Task: estimate the DFT-r2SCAN result for the (100) surface of V5Al3 [I4/mmm] (9.1 Å film).
Answer: surface energy 2.17 J/m2

Q: What does PET-MAD-S 1.6 (machine-learned potential) give for the Sc5Se4S(010) surface [Immm] (film thickness 8.0 Å)?
A: The surface energy is 0.45 J/m2.

Task: estimate the HSEsol result for the (100) surface of CoAgCu [C2/m] (11.9 Å film) (remark: doubtful: it includes the strain energy of another functional's geometry).
Answer: surface energy 1.27 J/m2

Task: estimate the DFT-PBEsol result for the CrHfP(001) surface [Pnma] (film thickness 3.7 Å).
Answer: surface energy 2.50 J/m2

Task: estimate the EAM (force field) result for the (110) surface of TiCu2Al [Fm-3m] (8.4 Å film).
Answer: surface energy 1.38 J/m2

Task: estimate the WC result for the Ni3Co3W2(10-10) surface [R32] (film thickness 3.9 Å) (remark: doubtful: it includes the strain energy of another functional's geometry).
Answer: surface energy 3.31 J/m2

Task: estimate the DFT-r2SCAN result for the InCoTi2(100) surface [C2/m] (film thickness 12.3 Å).
Answer: surface energy 1.73 J/m2

Task: estimate the r2SCAN+rVV10 result for the half-Heusler CoNbGe(110) surface (film thickness 14.0 Å) (remark: doubtful: it includes the strain energy of another functional's geometry).
Answer: surface energy 2.93 J/m2

Q: What does PET-OMat-S (machine-learned potential) give for the InTi4C2P(11-20) surface [P-6m2] (film thickness 7.8 Å)?
A: The surface energy is 2.12 J/m2.

Q: What does DFT-r2SCAN give for the SnCo2Zr2(110) surface [Cmmm] (film thickness 14.9 Å)?
A: The surface energy is 1.88 J/m2.

Q: What does DFT-PBEsol give for the NiCo2Ta(100) surface [I-4m2] (film thickness 7.2 Å)?
A: The surface energy is 3.15 J/m2.

Task: estimate the SevenNet-l3i5 (machine-learned potential) result for the AlTa3(001) surface [Cmcm] (film thickness 4.7 Å).
Answer: surface energy 1.57 J/m2

Q: What does HSEsol+SOC give for the TaLaSi3(11-20) surface [P63/mmc] (film thickness 9.3 Å) (remark: doubtful: it includes the strain energy of another functional's geometry)?
A: The surface energy is 1.92 J/m2.

Task: estimate the PET-MAD-S 1.6 (machine-learned potential) result for the (100) surface of BaHAt [P4/nmm] (7.1 Å film).
Answer: surface energy 0.37 J/m2

Q: What does DFT-HSE06 give for the (100) surface of NiCu2Al [I-4m2] (5.4 Å film) (remark: doubtful: it includes the strain energy of another functional's geometry)?
A: The surface energy is 1.72 J/m2.

Task: estimate the PET-OMat-S (machine-learned potential) result for the (100) surface of FeCoHfSi2 [I-4m2] (7.5 Å film).
Answer: surface energy 2.46 J/m2